Computed values

## Ta2MoPd (P4/mmm), (110) surface, 4.6 Å film
HSEsol results
density of states within about 0.2 eV of the Fermi energy: 0.780 states/eV per atom